formula  symmetry  system  method  remark  result
aminated m-HfO₂(001) surface with bridging NH₂ and bridging OH coverages of 3.8 and 3.8 nm⁻², respectively  -  O atom (bonded to C, and to 2 Hf of the surface) of intact adsorbed acetic acid, adsorbate coverage of 0.95 per nm²  r2SCAN ΔSCF on r2SCAN+rVV10 geometries  not checked against measurements; the surface is metastable, as it has a lower form; at best metastable, as a reacted form is lower; a bond of the surface opens  O 1s binding energy minus that of O bonded to C in gaseous AcOH -2.26 eV; initial-state term of ΔEB(O 1s) relative to O attached to C in AcOH gas -0.17 eV; O 1s core-level shift minus its initial-state part, relative to O bonded to C in gas-phase AcOH -2.09 eV
O vacancy near the nitrided SiO₂/4H-SiC interface (polar faces)  -  2.0 Å into the amorphous SiO2 from interface 1, the Si face, (0001), of 4H-SiC against nitrided SiO2, at a site bonded to 2 Si, Fermi level at the VBM of 4H-SiC, against O2 molecules  hybrid DFT (HSE06)  one site in one model; probably a metastable form; not checked against measurements  E_form(q = +2) 2.12 eV; E_form(q = +1) 5.16 eV
SnS monolayer (SnS structure type)  -  εxx = εyy = -2%, geometry optimized from a polar structure  DFT (LDA)  not checked against measurements; it has no polar well  theoretical VBM–CBM gap 1.08 eV
Ga1 In1 O4 Zn1  P2/m, no. 10  zinc antisite on the gallium site, ordered cation arrangement, most stable geometry at each charge q  HSEsol  not checked against measurements  lowest principal value of the elastic dipole tensor for q = -1, EF = E_VBM (positive = expansive) -0.6 eV; middle eigenvalue of the elastic dipole tensor, charge state -1, EF at the valence band maximum (positive for lattice expansion) 2.9 eV; highest principal component of the elastic dipole tensor, P_max (charge state -1, Fermi level at the valence band maximum, positive for expansion of the host) 5.4 eV